We ran r2SCAN on pyrochroite Mn(OH)2 and found that its formation enthalpy is -1.39 eV/atom. As measured, it has a formation enthalpy of -166.8 kcal/mol (298 K, precipitated).

When V7Cr in I4/mmm is calculated with PBEsol, the formation enthalpy is -0.02 eV/atom.

When La3InO6 in Cmc2_1, orthorhombic is calculated with r2SCAN, the formation enthalpy is -3.21 eV/atom.

When Sc2S in P4/nmm, tetragonal is calculated with r2SCAN, the formation enthalpy is -1.40 eV/atom.

When La2CuInSe5 in Pnma is calculated with HSE06, the formation enthalpy is -1.52 eV/atom.

When Sr4Mg3BeCo4(PO4)8 in P1, triclinic is calculated with r2SCAN+U, the formation enthalpy is -2.72 eV/atom.

We ran r2SCAN+rVV10 on LaBiO4 in P2_1/c, monoclinic and found that its formation enthalpy is -2.18 eV/atom.

When elpasolite Cs2LiLaCl6 is calculated with r2SCAN+rVV10, the formation enthalpy is -2.53 eV/atom.

When AgCuZnSiTe4 in Pc is calculated with HSE06, the formation enthalpy is -0.31 eV/atom.

When Ba8PtO2 in C2/m, monoclinic is calculated with r2SCAN, the formation enthalpy is -1.21 eV/atom.

We ran r2SCAN on Cu24CoSn4W3S32 in I-42m and found that its formation enthalpy is -0.43 eV/atom.

When Mn7Si3O14 in P2_1, monoclinic is calculated with r2SCAN+U, the formation enthalpy is -2.42 eV/atom.

When NbCoRu in I4mm is calculated with r2SCAN, the formation enthalpy is -0.09 eV/atom.

When CuHg2AlSe4 in I-42m, tetragonal is calculated with r2SCAN+rVV10, the formation enthalpy is -0.47 eV/atom.

When Ho2InSe in Cmcm, orthorhombic is calculated with r2SCAN, the formation enthalpy is -1.31 eV/atom.

We ran r2SCAN+rVV10 on BaZn2(AsO4)2 in P2_1/c, monoclinic and found that its formation enthalpy is -1.94 eV/atom.

We ran r2SCAN on β′-AgZn in Pm-3m and found that its formation enthalpy is -0.03 eV/atom. Measurements on it find a formation enthalpy of -6.27 kJ/mol (β-brass (B2), 298 K).

We ran HSE06+D3 on Cu2MgP2S6 in R3, rhombohedral and found that its formation enthalpy is -0.60 eV/atom.

When Li3SbS4 in Pmn2_1, orthorhombic is calculated with r2SCAN, the formation enthalpy is -1.00 eV/atom.

We ran rev-vdW-DF2 on 2H-TaTe2 in P63/mmc and found that its formation enthalpy is -0.31 eV/atom.

When Hf2GaO in P6_3/mmc, hexagonal is calculated with r2SCAN, the formation enthalpy is -1.41 eV/atom.

When MnIn8(PF6)7F6 in P1 is calculated with r2SCAN, the formation enthalpy is -2.60 eV/atom.

When YNi3 in R-3m is calculated with r2SCAN, the formation enthalpy is -0.35 eV/atom.

When Zr2ZnIn3 in I41md is calculated with r2SCAN, the formation enthalpy is -0.40 eV/atom.